Simulation summary

| Formula | Space group | Case | Functional | Remark | Energy barrier [eV] |
|---|---|---|---|---|---|
| rhodium | Fm-3m, no. 225 | migration of a substitutional Pt impurity atom into a neighboring V_Rh, d = 2.69 Å, Δ(x, y, z) = (0, 0.5, 0.5) in fractional coordinates | RPBE | not checked against measurements | 1.56 |
| ruthenium | P6₃/mmc, no. 194 | migration of a substitutional Ga impurity atom into a neighboring V_Ru, d = 2.7 Å, Δ(x, y, z) = (1, 1, 0) in fractional coordinates | RPBE | not checked against measurements | 0.64 |
| gold | Fm-3m, no. 225 | migration of a substitutional Ir impurity atom into a neighboring V_Au, d = 2.92 Å, Δ(x, y, z) = (0, 0.5, 0.5) in fractional coordinates | r²SCAN | not checked against measurements; may depend on the cell's size | 1.32 |